## GeO2 (Fm-3m)
PET-OMAD-S (machine-learned potential) results
E − E_rutile: 657.9 meV/atom